Computed values

- Nb14MoPd (P4/mmm, No. 123): r²SCAN electrons per atom (filled shells, Nb 4d) 4.2, band centre from the Fermi level (filled shells, Nb 4d) -1.75 eV, electrons per atom (filled shells, Mo 4d) 5.2, band centre from the Fermi level (filled shells, Mo 4d) -1.99 eV, electrons per atom (filled shells, Pd 4d) 9.1, band centre from the Fermi level (filled shells, Pd 4d) -3.88 eV